Relaxed structures from a DFT study of vanadium (V, which isn't a vacancy) on Al's site in AlN (P63mc)

They can include metastable forms, forms that only their symmetry keeps from distorting, and reference structures, such as a clean host or a free molecule. Many lattices were held, and may come from another functional. Learned potentials proposed many of the starting structures, and made any amorphous part.

A supercell with the defect (79 Al, 80 N and 1 V atoms, charge -1, net moment 3 μB), relaxed in HSE06:
160
Lattice="-12.4285 0 0 6.2142 -5.3817 9.9579 -1.5536 13.4542 0" pbc="T T T"
Al -12.424 1.797 0.011
Al -6.218 1.796 0.011
Al -10.875 4.486 0.002
Al -7.766 4.484 0.002
Al -12.433 7.174 0.006
Al -9.317 7.173 0.005
Al -6.214 7.176 0.001
Al -3.107 7.178 0
Al -10.875 9.831 0.005
Al -7.77 9.867 0.001
Al -4.66 9.867 0.002
Al -1.552 9.869 0.002
Al -12.459 12.579 0
Al -6.214 12.553 0.005
Al -3.108 12.554 0.006
N -11.038 -0.799 1.839
N -7.611 -0.801 1.844
N -4.636 -0.901 1.9
N -1.581 -0.898 1.901
N -9.321 1.807 1.895
N -6.203 1.822 1.907
N -3.109 1.795 1.898
N -0.011 1.824 1.906
N -10.875 4.487 1.902
N -7.761 4.482 1.903
N -4.656 4.493 1.897
N -1.565 4.484 1.898
N -9.301 7.143 1.902
N -0.02 7.142 1.903
N -6.212 7.174 1.902
N -3.11 7.177 1.901
N -10.876 9.68 1.857
N -7.767 9.862 1.903
N -4.661 9.862 1.904
N -1.557 9.862 1.901
V -10.872 11.663 2.42
Al -10.878 0.902 2.493
Al -7.765 0.902 2.493
Al -4.665 0.895 2.482
Al -1.549 0.898 2.482
Al -9.321 3.589 2.487
Al -6.206 3.595 2.491
Al -3.111 3.585 2.486
Al -0.006 3.599 2.488
Al -10.875 6.28 2.486
Al -7.758 6.268 2.494
Al -4.658 6.281 2.489
Al -1.565 6.269 2.491
Al -9.317 8.937 2.493
Al -0.003 8.944 2.493
Al -6.216 8.969 2.491
Al -3.104 8.971 2.491
Al -7.748 11.672 2.488
Al -4.66 11.659 2.494
Al -1.566 11.672 2.488
N -6.21 -1.793 4.392
N -3.108 -1.794 4.395
N -0.006 -1.792 4.394
N -7.764 0.906 4.4
N -4.66 0.896 4.388
N -1.554 0.899 4.389
N 1.549 0.907 4.401
N -9.321 3.589 4.39
N -6.209 3.593 4.395
N -3.111 3.588 4.39
N -0.002 3.594 4.391
N -7.762 6.276 4.396
N -4.66 6.281 4.391
N -1.56 6.276 4.394
N 1.554 6.277 4.39
N -9.317 8.959 4.396
N -6.215 8.968 4.393
N -3.107 8.969 4.393
N -0.004 8.957 4.397
N -9.32 -1.805 4.534
Al -7.778 -0.899 4.981
Al -4.663 -0.897 4.979
Al -1.552 -0.897 4.978
Al 1.563 -0.9 4.979
Al -9.321 1.789 4.979
Al -6.213 1.793 4.976
Al -3.108 1.791 4.974
Al -0.001 1.796 4.977
Al -7.767 4.481 4.978
Al -4.659 4.489 4.985
Al -1.556 4.483 4.977
Al 1.554 4.484 4.977
Al -9.32 7.172 4.98
Al -6.211 7.175 4.985
Al -3.109 7.177 4.984
Al -0.001 7.172 4.978
Al -7.774 9.869 4.976
Al -4.661 9.868 4.976
Al -1.546 9.87 4.975
Al 1.552 9.864 4.989
N -6.217 -3.587 6.877
N -3.107 -3.584 6.871
N 0.003 -3.587 6.877
N 3.107 -3.611 6.902
N -7.754 -0.889 6.895
N -4.659 -0.896 6.881
N -1.556 -0.896 6.88
N 1.539 -0.888 6.896
N -6.21 1.795 6.878
N -3.108 1.791 6.875
N -0.004 1.798 6.881
N 3.107 1.795 6.883
N -7.769 4.481 6.874
N -4.659 4.489 6.888
N -1.554 4.481 6.873
N 1.553 4.483 6.879
N -9.321 7.171 6.878
N -6.21 7.173 6.887
N -3.111 7.174 6.887
N -0.001 7.17 6.877
Al 3.107 -1.795 7.438
Al -6.214 -1.792 7.471
Al -3.107 -1.792 7.468
Al -0.001 -1.793 7.47
Al -7.765 0.898 7.469
Al -4.661 0.898 7.47
Al -1.553 0.897 7.467
Al 1.551 0.899 7.469
Al -6.217 3.586 7.465
Al -3.104 3.584 7.464
Al -0.001 3.589 7.469
Al 3.107 3.587 7.47
Al -7.77 6.274 7.464
Al -4.66 6.28 7.498
Al -1.551 6.275 7.463
Al 1.553 6.278 7.469
Al -6.215 8.977 7.461
Al -3.107 8.977 7.461
Al -0.002 8.964 7.474
Al 3.109 8.965 7.475
N -4.66 -4.466 9.347
N -1.555 -4.467 9.348
N -7.78 6.272 9.35
N 1.548 -4.488 9.376
N 4.666 -4.487 9.376
N -6.213 -1.79 9.372
N -3.107 -1.787 9.368
N -0.001 -1.792 9.371
N 3.106 -1.795 9.358
N -4.66 0.9 9.371
N -1.55 0.896 9.367
N 1.553 0.902 9.372
N 4.657 0.899 9.37
N -6.226 3.581 9.355
N -3.095 3.579 9.354
N 0.002 3.588 9.37
N 3.105 3.589 9.37
N -4.66 6.278 9.416
N -1.543 6.271 9.351
N 1.553 6.277 9.366
Al 1.556 -0.897 9.95
Al -3.108 -3.586 9.956
Al 3.106 -3.588 9.953
Al 4.656 -0.898 9.951
Al -3.078 7.197 9.955
